Computed values

| compound | space group | functional | formation energy from the elements [eV/atom] | experiment |
|---|---|---|---|---|
| CsDyZnTe3 | Cmcm | BLYP | -1.18 | - |
| TiBr4 | #205 | MS2 | -1.23 | formation enthalpy -619 kJ/mol (cubic) |